DFT results

1. Ti2NbGe2 (space group P4/mbm): HSEsol calculated band-gap energy 0.00 eV
2. Sc6GeAs2Te3 (space group P-1), neutral Te-on-Sc antisite (next to 1 As, 2 Ge and 3 Te), 36-atom cell, from the pure elements: r2SCAN+SOC (remark: doubtful: it includes the strain energy of another functional's geometry) ΔEf 3.58 eV
3. CrTl2NaCl6 (space group P-3m1), (10-10) face, 6.0 Å thick film: PBEsol+DMFT largest screened d-shell local moment in the paramagnetic phase 3.055 Bohr magnetons, largest instantaneous d-shell moment m_inst 3.213 Bohr magnetons
4. Zr3TiS8 (space group R-3m), sheet, 2 layers: HSE12s calculated smallest direct gap 1.485 eV
5. In5CoDy (space group P4/mmm): SOGGA near-Fermi-level density of states (DOS, window half-width ≈ 0.4 eV) 0.998 states/eV per atom, spin polarization near the Fermi level -59.82 %, highest spin magnetic moment among all atomic sites 4.579 Bohr magnetons
6. Co3Ni3Cu (space group P63/m), (0001) surface, 10.0 Å film: LDA near-Fermi-level density of states (DOS, window half-width ≈ 0.2 eV) 1.284 states/eV per atom, spin polarization near the Fermi level -75.47 %, highest spin magnetic moment among all atomic sites 1.692 Bohr magnetons
7. Pb3MgS2Se2 (space group Pmm2), V_Se^× center (site 1 of 2), 32 atoms per supercell, pure elements as reference: HSE (remark: doubtful: it includes the strain energy of another functional's geometry) ΔEf 2.36 eV
8. Ag5Pd (space group Cmmm), (100) face, 8.1 Å thick film: PET-OMAD-S (machine-learned potential) specific surface energy 1.24 J m-2
9. VZr2Te6 (space group C2/m): MACE-MPA-0 (machine-learned potential) (remark: doubtful: it includes the strain energy of another functional's geometry) formation energy -0.68 eV atom⁻¹
10. Li3Pt3Ca2Sr4 (space group P1): GGA-PBEsol formation energy -0.45 eV atom⁻¹
11. Au4Pd5Mg4 (space group P-1), Zn_Pd center (next to 3 Au, 5 Mg and 4 Pd), 1/10 substitution: GGA-PBEsol near-Fermi-level density of states (DOS, window half-width ≈ 0.4 eV) 0.331 states/eV per atom
12. ordered Li2S0.5Se0.5 (space group P4/mmm): GGA-PBEsol (remark: without LO-TO splitting) maximum zone-center phonon frequency (no LO-TO splitting) 486 cm⁻¹